DFT results

r2SCAN+rVV10 predicts that Nb2SiTe4 [#14] has a net spin moment of 0.00 μB per atom.